First-principles data

crystal, symmetry, case, functional, result
NiIrGeSi, "Pm, #6", on the lattice of CoNiGeSi, DFT-PBE, calculated band gap 0.00 eV
Nb₄BCO₂, "P-3m1, #164", -, SevenNet-0 (machine-learned potential), formation energy -1.06 eV/atom
NiCoIrSi₆, "P3m1, #156", at 4.5 GPa, SevenNet-0 (machine-learned potential), volume 13.6 Å³/atom
ordered MoS₀.₅Se₁.₅, -, "two-dimensional structure, +1.6% uniaxial strain along a shortest lattice vector", GFN1-xTB (tight binding), calculated band gap 1.19 eV